Calculated properties

At the PBEsol+D3(BJ) level, rhombohedral Mg2CdZn2Se5 (No. 160) (+1% biaxial strain parallel to (0001)) shows an atomic volume of 25.0 A^3/atom. According to DFT (PBEsol), B2 TlY (remark: without LO-TO splitting) has a highest phonon wavenumber at q = 0 (without LO–TO splitting) of 102 1/cm.